{"compound": "V4N2PAs", "space_group": "P-6m2, no. 187", "system": "C atom occupying a N lattice site, sublattice concentration 1/8", "method": "HSE06", "electronic DOS in a window of about ±0.4 eV centered on the Fermi energy [states/eV per atom]": 0.482}
{"compound": "B8 AlP", "system": "Ag atom occupying an Al lattice site, sublattice concentration 1/24", "method": "HSE06", "electronic DOS in a window of about ±0.4 eV centered on the Fermi energy [states/eV per atom]": 0.177}
{"compound": "BiSr2SbO4BrCl", "space_group": "Pm, no. 6", "method": "MACE-MPA-0 (machine-learned potential)", "Hill-averaged shear modulus GH [GPa]": 16.79, "polycrystalline Young's modulus (Hill) [GPa]": 43.45, "maximum zone-centre phonon frequency ω_max of the modelled cell [cm⁻¹]": 592.5, "mixing enthalpy with respect to Pm Sr2Sb2O4BrCl and Pm Sr2Bi2O4BrCl [meV per atom]": -2.138, "ν_VRH": 0.294, "longitudinal sound speed in the polycrystalline material [km s⁻¹]": 3.390}
{"compound": "Al3CrMg2S8", "space_group": "R-3m, no. 166", "system": "neutral Mg on the Al site, calculated in a cell of 28 atoms", "method": "r2SCAN", "net spin magnetic moment per cell [μB]": 5.001, "maximum site-projected spin moment [μB]": 2.898}